According to HSE06 hybrid DFT, Ga_{Sn}-Zn_{Sn} in cassiterite (O2Sn) (remark: the host may rearrange around Ga_Sn–Zn_Sn(0); shallow levels aren't counted) has a q_max (most positive stable charge) of 0 e.

At the r2SCAN with HSE06 band edges level, a V_{Sr} center in F6MgSrZn in P-31c (remark: further charges may be stable) shows an ε(-1/-2) − Ev of 3.00 eV and an Ec − ε(-1/-2) of 4.86 eV.

According to r2SCAN meta-GGA, a Si2Ta3(110) slab in P4/mbm (terminated by a half layer of Ta2Si2, with Si beneath) has a Δz of surface Si (positive away from the slab center) of -0.08 Å and a Δz of surface Ta (positive away from the slab center) of -0.36 Å.

According to r2SCAN meta-GGA, the (0001) surface of YbAgO2 in R-3m (ending in half a plane of Ag over O) has a directionally averaged tensile surface stress of 0.4 N/m.

According to r2SCAN+rVV10, a V_{Zr}^{×} center in Te6Zr5 in P-3m1 (Wyckoff position 6g (0.3, 0, 0), Zr-rich limit) has a defect formation energy (no ionic relaxation) of 1.63 eV and a change in net magnetic moment of 0.0 μB.

According to r2SCAN meta-GGA, a Ga3IrSc3Si2(10-10) slab in P-62m (Sc-terminated, with Si beneath) has a directionally averaged tensile surface stress of 1.4 N/m.

According to DD-RSH-CAM, N vacancy in Ba4MgSi2N6 in Fddd (site 32h at 0.09 0.37 0.44) (remark: further charges may be stable) has an ε(+3/+2) − Ev of 0.67 eV, an Ec − ε(+3/+2) of 2.38 eV, an ε(+2/+1) − Ev of 1.22 eV and an Ec − ε(+2/+1) of 1.84 eV.

At the r2SCAN meta-GGA level, Sr_{Hf}-Ta_{Hf} in ferroelectric orthorhombic HfO2 (remark: the host may rearrange around Sr_Hf–Ta_Hf(+2); the host may rearrange around Sr_Hf(+1)) shows a binding energy of the complex (energy cost of separating the pair) for Sr_{Hf}^{•} + Ta_{Hf}^{•} → (Sr_{Hf}-Ta_{Hf})^{••} of 0.12 eV.

At the r2SCAN meta-GGA level, the (101) surface of Zr9Pt11 in I4/m (ending in half a plane of Pt over Pt and Zr) shows an E_surf of 1.68 J/m².

According to r2SCAN meta-GGA, the (010) surface of TeO3 in Pnna (ending in half a plane of O over O and Te, from the bulk band edges) has an IP of 9.60 eV.

At the r2SCAN+rVV10 level, a V_{Sb}^{×} center in BiSb3Sc4 in I4/mmm (Wyckoff position 4d at (0, 0.5, 0.25), in the Sb-rich limit) shows a ΔEf of 3.45 eV.

At the HSE06 hybrid DFT level, the (10-11) surface of RbYS2 in R-3m (ending in half a plane of Rb over S, from the bulk band edges) shows an IP of 4.88 eV.

According to r2SCAN+rVV10 with HSE06 band edges, a V_{Ga} center in AgGaMg2Te4 in I-42m (in the growth regime where the defect forms most readily) has a formation energy at the VBM for charge state +3 of 1.98 eV, a formation energy at the VBM for charge state +2 of 1.94 eV, a formation energy at the VBM for charge state 0 of 2.23 eV, a formation energy at the VBM for charge state -1 of 3.16 eV, a formation energy at the VBM for charge state -2 of 4.23 eV and a formation energy at the VBM for charge state -3 of 5.97 eV.

At the r2SCAN meta-GGA level, the (010) surface of YSn2 in Cmcm (ending in 2 Sn over Y) shows a vacuum work function of 4.71 eV.

At the HSE06 hybrid DFT level, a B_{C} center in C7Y4 in P2_1/c (on the 4e position, fractional coordinates 0.3, 0.65, 0.24) (remark: further charges may be stable) shows an ε(+3/-1) − Ev of 0.05 eV and an Ec − ε(+3/-1) of 1.14 eV.

At the HSE06 hybrid DFT level, a N4Na2O12Pd(010) slab in P2_1/c (terminated by a half layer of O, with N, 2 O, a half layer of O, O, N, Na, O, Pd, O, Na, N, O, 2 O, 2 O, N, N, 2 O, 2 O and O beneath, from the bulk band edges) shows an electron affinity (EA) of 4.68 eV.

At the r2SCAN+U level, a MnO6Sr2Ti(110) slab in Fm-3m (terminated by a half layer of O, with Sr2MnTiO2 beneath, from the bulk band edges) shows an IP of 6.50 eV.

At the r2SCAN+U level, V/Y site exchange in O5VY2 in C2/c (charge: 0) shows an E_f (close antisite pair) of 2.50 eV.

At the r2SCAN with HSE06 band edges level, a V_{O} center in double perovskite Ba2InO6Ta (in the growth regime where the defect forms most readily) (remark: further charges may be stable) shows a formation energy at the VBM for charge state +2 of -4.32 eV, a formation energy at the VBM for charge state +1 of -1.34 eV, a formation energy at the VBM for charge state 0 of 1.73 eV, a formation energy at the VBM for charge state -1 of 6.84 eV and a formation energy at the VBM for charge state -2 of 12.14 eV.

At the r2SCAN meta-GGA level, Ba5O15Pb4Sb in C2/m shows a mean atomic volume of 15.6 A^3/atom.

According to r2SCAN with HSE06 band edges, an Au_{Zr} center in polar orthorhombic O2Zr (in the growth regime where the defect forms most readily) has a formation energy for EF in the middle of the band gap of 2.49 eV.

According to r2SCAN+rVV10, a NiPS3(11-2) slab in C2/m (S-terminated, with S, Ni, P and S beneath) has a Δz of surface S (positive away from the slab center) of -0.08 Å.

According to r2SCAN meta-GGA, Ca2Hf3O8 in C2/m has a mean atomic volume of 14.1 A^3/atom.

According to r2SCAN+rVV10, EuH2NO5 in P2_1 has a first-neighbor distance r(H–O) of 0.97 Å, a first-neighbor distance r(N–O) of 1.22 Å and a first-neighbor distance r(Eu–O) of 2.35 Å.